Calculated properties

At the PBEsol level, Mg4Au3Sb (I4/mmm, #139) shows a lowest optical phonon frequency at Γ (imaginary shown as negative) of 27.82 cm^-1.

At the PBEsol level, RhPt5Cu4 (P4/mmm, #123) shows a lowest optical phonon frequency at Γ (imaginary shown as negative) of 42.13 cm^-1.

According to r²SCAN, Ni4CuIn (F-43m, #216) has a lowest optical phonon frequency at Γ (imaginary shown as negative) of 97.56 cm^-1.

At the PET-OMat-S (machine-learned potential) level, FeNi7 (P-6m2, #187) shows a lowest optical phonon frequency at Γ (imaginary shown as negative) of 136.1 cm^-1.

At the PBEsol level, CsNa2P (Fm-3m) shows a lowest optical phonon frequency at Γ (imaginary shown as negative) of 81.89 cm^-1 and an optical anisotropy Δn (n_e − n_o) of 0.000.

At the PET-OMAD-S (machine-learned potential) level, Hf3ScBi2As2 (P3m1) shows a lowest optical phonon frequency at Γ (imaginary shown as negative) of 61.56 cm^-1.

According to PET-MAD-S 1.6 (machine-learned potential), LiBGeS4 (I-4, #82) has a lowest optical phonon frequency at Γ (imaginary shown as negative) of 122.8 cm^-1.

At the r²SCAN+D3(BJ) level, C8H32N4O16P4 (I-4, #82) shows a lowest optical phonon frequency at Γ (imaginary shown as negative) of 47.45 cm^-1.